First-principles data

Ir₆CoGa₅ intermetallic (Immm), (0 0 1) surface, slab thickness = 12.7 Å / DFT-HSE06 (remark: doubtful) / work function Φ 5.03 eV